First-principles data

[HSE06 hybrid DFT] KCsI2O6 (Pm), +1.5% biaxial strain in the (001) plane, other dimensions held: calculated band gap E_g = 4.38 eV